First-principles data

r2SCAN+SOC gives a v_Ag⁰ center (5-fold site) in Ba₂AuAg₃Sn₄ (P4̄m2, #115) (30-atom host supercell, chemical potentials taken from the elemental phases) (remark: doubtful: it includes the strain energy of another functional's geometry) a formation energy E_f of 0.67 eV.
HSE06 gives a v_Au⁰ center in Ba₂AuSi (R3m, #160) (28-atom host supercell, chemical potentials taken from the elemental phases) (remark: doubtful: it includes the strain energy of another functional's geometry) a formation energy E_f of 1.86 eV.
vdW-DF2 predicts that a neutral Li vacancy in Li2HOCl (P4mm) (40-atom cell, from the pure elements) (remark: doubtful: it includes the strain energy of another functional's geometry) has a formation energy E_f of 4.67 eV.
HSE06 predicts that a neutral Ta vacancy (5-fold site) in Ta2TiC2Si (I4mm) (30-atom cell, from the pure elements) (remark: doubtful: it includes the strain energy of another functional's geometry) has a formation energy E_f of 8.38 eV.
r2SCAN predicts that a v_Se⁰ center (site 2 of 3) in a sheet of WMoSSe₃ (36-atom host supercell, chemical potentials taken from the elemental phases) has a formation energy E_f of 2.84 eV.
PET-OMAD-S (machine-learned potential) gives a neutral Al vacancy in ZrGaAl2 (I4/mmm) (36-atom cell, from the pure elements) a formation energy E_f of 2.22 eV.
PBEsol gives a Ti_Al⁰ center in Ti₅Ru₄Al (P4/mmm, #123) (40-atom host supercell, chemical potentials taken from the elemental phases) (remark: doubtful) a formation energy E_f of 0.08 eV.
r2SCAN+D3(BJ) predicts that a v_Al⁰ center (site 3 of 3) in Ga₃Al₄BN₈ (Cm, #8) (32-atom host supercell, chemical potentials taken from the elemental phases) (remark: doubtful: the cell, or its vacuum, may be too small for this result) has a formation energy E_f of 8.14 eV.